According to r2SCAN, Ga GB diffusion in fcc Cu (along the Σ3(111)[11̄0] STGB) (remark: this method missed its lab check) has an energy of the segregated solute minus that at its most stable site in bulk Cu of 0.00 eV.